## Pb2SeTe in P4/nmm, (101) surface, 8.4 Å film
vdW-DF-cx results
valence band maximum below the vacuum level: 4.43 eV

## Na$_5$H$_4$F in R-3m, No. 166, neutral V$_\text{H}$ defect (site 2 of 2), 40-atom cell, from the pure elements
r2SCAN+rVV10 results
defect formation energy: 1.34 eV

## SnGeBi$_4$Te$_8$ in P2/m, No. 10, 2D sheet, 2 layers
r2SCAN results
calculated smallest valence-to-conduction band gap at the same k-point: 0.899 eV

## Pd4Sc2LaMg(11-20) surface in #166, 4.6 Å thick layer
r2SCAN+D3(BJ)-ATM results
work function φ: 3.11 eV

## TiTaC$_2$ in P-3m1, No. 164
SevenNet-l3i5 (machine-learned potential) results
volume per atom: 10.7 A^3/atom

## Ti2MnTe6, sheet
PBEsol results
average DOS within approximately ±0.4 eV of the Fermi level: 0.532 states/eV per atom
spin polarization near the Fermi level: -17.18 %
maximum local spin moment: 2.714 μB

## Sr$_2$CuP$_2$O$_8$ in C2/m, No. 12
optB88-vdW results
remark: not the ground state
maximum local spin moment: 0.126 μB

## Cd$_3$HgSSe$_3$ in Amm2, No. 38
LAK results
remark: doubtful: it includes the strain energy of another functional's geometry
E$_f$: -0.64 eV per atom